{"compound": "ordered ZnTe0.25S0.75", "space_group": "Pm", "method": "r2SCAN+rVV10", "cell volume per atom [Å³/atom]": 22.0}
{"compound": "MnSb2", "space_group": "I4/mcm", "method": "r2SCAN+rVV10", "cell volume per atom [Å³/atom]": 21.4}